At the HSE06 on r²SCAN geometries level, an O atom (bonded to 2 In, 1 Ga and 1 Zn; 2.94 Å from the defect) at an O vacancy (charge +2; the missing O was bonded to 2 In and 2 Ga; nearest metals Ga at 2.0 Å, Ga at 2.3 Å, In at 2.5 Å, In at 2.5 Å and Ga at 3.0 Å) in amorphous InGaZnO₄ cooled from the melt at 3 K/ps (remark: such values missed their lab check; a learned potential made the glass) shows a ¹⁷O NMR quadrupolar coupling parameter C_Q of 4.47 MHz.